DFT results

1. Cl adatom on a freestanding 2H-MoSe2 monolayer: DFT-HSE06 (remark: such sites, shapes and spins missed their lab check) height of the Cl atom above the outermost atomic plane (q = 0) 2.47 Å, atomic charge of Cl by Bader partitioning, total charge 0 -0.39 e, total spin magnetization for charge state -1 0.0 μB, separation between the Cl atom and its closest neighbour, Se, for q = -1 3.09 Å, height of the Cl atom above the outermost atomic plane (q = -1) 2.46 Å, atomic charge of Cl by Bader partitioning, total charge -1 -0.73 e
2. adsorbed Cl atom (Cl_ad) on free-standing monolayer 1T-HfS2: DFT-HSE06 (remark: such sites, shapes and spins missed their lab check) height of the Cl atom above the outermost atomic plane (q = 0) 2.32 Å, atomic charge of Cl by Bader partitioning, total charge 0 -0.29 e, total spin magnetization for charge state -1 0.0 μB, separation between the Cl atom and its closest neighbour, Hf, for q = -1 2.43 Å, height of the Cl atom above the outermost atomic plane (q = -1) 1.81 Å, atomic charge of Cl by Bader partitioning, total charge -1 -0.63 e